Mo2N (I41/amd), Au on N's site, rich limits set by the pure elements or spontaneous vacancies, ignoring other compounds
functional: DFT (r2SCAN)
remark: not checked against measurements; the host's order may not be its lowest; the perfect host can distort, which makes this less sure
solution energy (Mo-rich, Au from bulk Au): 6.88 eV
solution energy (N-rich, Au from bulk Au): 6.92 eV

IrSi (Pnma), N trapped at a vacancy of Ir, N next to 3 Si and 1 Ir, including the vacancy's formation, N taken from NH3 with release of H2, removed Ir referred to the pure element
functional: DFT (r2SCAN)
remark: not checked against measurements
solution energy (without zero-point energy): 2.92 eV
solution energy (with zero-point energy): 2.51 eV

Zr (P6₃/mmc), Al substitutional (AlZr)
functional: PBEsol on r2SCAN geometries
remark: not checked against measurements
solution energy (against bulk Al): -0.87 eV

BPSG with an atomic ratio B:P:Si = 3:2:14 (modeled as Si₂₈B₆P₄O₇₅), one CO molecule, at one cell's lowest site, centred 2.84 Å from the nearest atom of the undisturbed glass, closest contact O to O 2.89 Å
functional: r2SCAN on r2SCAN+rVV10 geometries
remark: not checked against measurements; the glass is a bond-switching model
solution energy (from the free gas, negative if bound): -0.04 eV

fluorinated silicate glass (SiOF) containing 7 at.% F (Si₃₆F₈O₆₈ cell), one N2 molecule, at one cell's lowest site, centred 3.11 Å from the nearest atom of the undisturbed glass, closest contact N to F 3.07 Å
functional: r2SCAN on r2SCAN+rVV10 geometries
remark: not checked against measurements; the glass is a bond-switching model
solution energy (from the free gas, negative if bound): -0.08 eV

TiN (Fm3̄m), iodine trapped by the nitrogen vacancy, I next to 6 Ti and 12 N, including the vacancy's formation, I taken from I2 gas, removed N referred to the pure element
functional: RPBE on rescaled r2SCAN geometries
remark: not checked against measurements; the small cell strains the trapped impurity, raising its energy
solution energy (without zero-point energy): 10.42 eV
solution energy (with zero-point energy from r2SCAN): 10.46 eV

organosilicate glass (SiCOH) with two methyl groups to three Si (modelled as Si27C18O45H54), one Ar atom, at one cell's lowest site, centred 2.9 Å from the nearest atom of the undisturbed glass, closest contact Ar to H 3.01 Å
functional: rev-vdW-DF2 on r2SCAN+rVV10 geometries
remark: not checked against measurements; the glass is a bond-switching model
solution energy (from the free gas, negative if bound): -0.18 eV

RuAl (Pm3̄m), carbon trapped by the ruthenium vacancy, C next to 2 Al and 3 Ru, including the vacancy's formation, C taken from CH4 with release of H2, removed Ru referred to the pure element
functional: PBEsol on rescaled r2SCAN geometries
remark: not checked against measurements; a site further from the vacancy may bind it more
solution energy (without zero-point energy): 4.34 eV
solution energy (with zero-point energy from r2SCAN): 3.81 eV

Al₃Sc (Pm3̄m), boron trapped by the aluminum vacancy, B next to 4 Al and 4 Sc, including the vacancy's formation, B taken from B2H6 with release of H2, removed Al referred to the pure element
functional: r2SCAN+rVV10 on rescaled r2SCAN geometries
remark: not checked against measurements
solution energy (without zero-point energy): 2.34 eV
solution energy (with zero-point energy from r2SCAN): 1.95 eV

Ta2N (P-31m), F trapped at a vacancy of N, the lowest of the inequivalent N sites, F next to 4 Ta and 2 N, including the vacancy's formation, F taken from F2 gas, removed N referred to the pure element
functional: RPBE on rescaled r2SCAN geometries
remark: not checked against measurements
solution energy (without zero-point energy): 2.07 eV
solution energy (with zero-point energy from r2SCAN): 2.13 eV

extra Ru atom in fluorosilicate glass (SiOF) with 7% F, charge +3, Fermi level at mid-gap, mean over cells' lowest sites
functional: DFT (r2SCAN)
remark: not checked against measurements; the glass is a bond-switching model
solution energy (against bulk Ru): 11.12 eV
solution energy (against a free Ru atom): 4.85 eV

interstitially incorporated Ru in amorphous Al₂SiO₅, charge +1, Fermi level at mid-gap, mean over cells' lowest sites
functional: DFT (r2SCAN)
remark: not checked against measurements; a learned potential made the glass
solution energy (against bulk Ru): 3.69 eV
solution energy (against a free Ru atom): -2.59 eV